{"compound": "NiAgCu4Al2(11-20) slab", "space_group": "R3m, No. 160", "system": "6.2 Å thin film", "method": "r²SCAN+rVV10", "near-Fermi-level density of states (DOS, window half-width ≈ 0.2 eV) [states/eV per atom]": 0.394}